Calculated properties

| crystal | symmetry | functional | exfoliation energy [meV/Å²] |
|---|---|---|---|
| TaOI₂ | No. 12 | r2SCAN+rVV10 | 16.0 |
| niobium vanadium oxide (NbVO₅) | No. 63 | r2SCAN+rVV10 | 22.2 |
| yttrium triiodide | No. 148 | r2SCAN+rVV10 | 10.7 |
| HgTe₂O₅ | No. 4 | r2SCAN+rVV10 | 29.4 |
| KSnP | P3m1 | r2SCAN | 65.5 |